Computed values

zinc selenide (ZnSe), lithium-vacancy pair (Li_Zn–Va_Zn), Cs-symmetric defect, net charge -1
functional: r2SCAN
mean distance from Li to 3 Se neighbours (for the defect's Li, 64-site cell, one k-point): 2.463 Å
net spin moment: 0 μB